Calculations on Mo at an interstitial site (Mo_i) in Si-I (net magnetization 1 μB (q = +1), 0 μB (q = 0)) with r2SCAN meta-GGA (remark: the carrier changes its orbital on the way; such barriers missed their lab check, and real ones can be far lower) yield a Marcus capture barrier (electron capture at charge +1) of 1.58 eV and a Marcus capture barrier (hole capture at charge 0) of 0.00 eV.

With r2SCAN meta-GGA, we obtain for C at an interstitial site (C_i) in monoclinic HfO2 (net magnetization 1 μB (q = +3), 0 μB (q = +2), metastable geometry for q = +3) (remark: one charge is never the lowest (negative U); the host also self-traps holes; from an extrapolated curve; such barriers missed their lab check, and real ones can be far lower) a Marcus capture barrier (hole capture at charge +2) of 0.20 eV.